Simulation summary

Compound, Symmetry, System, Method, Remark, Result, experiment
TiTaSe4, P2/m, (001) surface, optB86b-vdW, -, work function 5.1 eV, -
Pr2Sn2O7, Fd-3m, -, DFT-HSE06, -, formation energy -2.6 eV per atom, -
Al₃Zr₅N, "P6₃/mcm, #193", interstitial C, DFT-r2SCAN, -, binding energy of one added C atom 0.22 eV; volume that one added C atom takes up 3.8 Å³; change of the cell's net moment with one C atom added 0.00 μB, -
ZnMgY, "P-62m, #189", -, DFT-r2SCAN, -, formation energy -0.3 eV per atom, -
V2Mo2C3, C2/m, -, DFT-PBEsol, -, magnetic moment 0.0 μB per atom, -
V₅P₃N, "P6₃/mcm, #193", compare: mixture, DFT (LDA), -, volume in LDA 10.90 Å³ per atom; formation energy in LDA -1.052 eV per atom; largest moment on an atom in LDA 0.00 μB, -
Mn₃Si₄, "I4/mmm, #139", -, DFT-r2SCAN, the magnetic order is undecided, magnetic moment 0.1 μB per atom, -
ordered Hf₀.₅Zr₀.₅Mo₂, "F-43m, #216", -, DFT-r2SCAN, -, bulk modulus 201 GPa, -
tetragonal WSi₂, "I4/mmm, #139", -, DFT-r2SCAN, -, "resistivity times mean free path 51.5 10⁻¹⁶ Ω m²; resistivity times mean free path, along the best axis 45.4 10⁻¹⁶ Ω m²; resistivity times mean free path, along the worst axis 55.3 10⁻¹⁶ Ω m²; spin polarisation of the current, negative for the minority spin 0.00 %", -
antiperovskite AlCe₃C, -, -, DFT-r2SCAN, -, shear modulus 45 GPa; Young's modulus 108 GPa, -
In₆Ba₈O₁₇, "C2/m, #12", -, DFT-r2SCAN, -, bulk modulus 87 GPa, -
AlGa₂InO₆, "C2/c, #15", -, r2SCANh, -, magnetic moment 0.0 μB per atom, -
Ir₂SnO₆, "P-31m, #162", (0001) surface plane, r2SCAN+rVV10, -, work function 5.5 eV, -
rock-salt ScN, -, -, r2SCAN+rVV10, -, density 4.33 g/cm³; energy above competing phases -289 meV/atom; cohesive energy 6.76 eV/atom, "density 4.21 g/cm³ (cubic, theoretical (fully dense) density), cohesive energy 6.7 eV per atom (rock-salt)"
Pd₅La₂Ge₂, "P4/mmm, #123", (001) surface plane, DFT-r2SCAN, -, work function 2.6 eV, -
zinc-blende GeSi, F-43m, interstitial K, DFT-r2SCAN, -, volume that one added K atom takes up 27.1 Å³; change of the cell's net moment with one K atom added 0.00 μB, -
D024 HfPd3, P63/mmc, -, r2SCAN+rVV10, -, shear modulus 95 GPa; Young's modulus 247 GPa, -
Ni₂TaSe₂S, "P2₁/m, #11", -, r2SCAN+rVV10, -, density 7.28 g/cm³; energy above competing phases 44 meV/atom; cohesive energy 5.06 eV/atom; states at Fermi level 0.61 per eV per atom, -
Au₂Mg₄Ca, "P4₂/mnm, #136", interstitial Cl, DFT-r2SCAN, -, binding energy of one added Cl atom 1.87 eV; volume that one added Cl atom takes up 16.5 Å³; change of the cell's net moment with one Cl atom added 0.00 μB, -
Mg4TiN4, P-1, -, DFT-r2SCAN, -, shear modulus 76 GPa; Young's modulus 190 GPa, -
La3Ni13B2, P6/mmm, (0001) surface, RPBE, -, adsorption energy of H by RPBE -0.68 eV; adsorption energy of O by RPBE -0.98 eV; adsorption energy of H less that of O by RPBE 0.31 eV, -
delafossite LaCuO2, R-3m, -, r2SCAN+rVV10, -, formation energy -2.5 eV per atom, -
Cd₃Gd, "P6₃/mmc, #194", (0001) surface plane, DFT-r2SCAN, -, work function 3.8 eV, -
Hf₄ZnCa₂₃O₃₂, "Amm2, #38", -, r2SCAN0, -, magnetic moment 0.0 μB per atom, -